DFT results

1. In4GaP2As3 (C2), (100) surface plane, 18.7 Å film: PBEsol IP 4.63 eV
2. Sn2S3, phosphorus-on-sulfur substitution (2-fold site) in a sheet, 1 in 18: r2SCAN+D3(BJ) WF 5.31 eV
3. Mg2LaAs2, (10-11) film, about 10 Å thick (on the ordered crystal's own axes): HISS density of states N(E) averaged over approximately E_F ± 0.2 eV 0.408 states/eV per atom
4. SrMoO4 (P2_1/c), (001) surface plane, 7.0 Å film: r²SCAN conduction band minimum below the vacuum level 3.22 eV